[r2SCAN with half a core hole] amorphous InGaZnO4 of low density (4.75 g/cm³), O atom (of a hydroxyl; neighbours Ga at 1.93 Å (which has 4 O), Zn at 2.18 Å (4 O); H at 0.975 Å; 0.98 Å from the defect) at interstitial H (charge +1; as a hydroxyl; nearest metals Ga at 2.4 Å, Zn at 2.5 Å, Zn at 2.7 Å, Zn at 2.7 Å and Zn at 3.2 Å), 1 eV broadening, energy scale calibrated to ZnO's measured peak (remark: such values missed their lab check; a learned potential made the glass): X-ray absorption onset E_onset at the O K edge (0.25 Mb criterion) = 533.81 eV, centroid energy of the O K-edge absorption spectrum between 528 and 548 eV = 539.71 eV, O K-edge XAS peak position (1st of 2 peaks) = 535.7 eV, O K-edge XAS peak position (peak 2 of 2) = 538.9 eV